crystal	space group	method	magnetization M [μB/atom]
K2Na3Mn2I9	R3	r²SCAN	0.00
HfO2	P4/nmm	GGA-PBE	0.00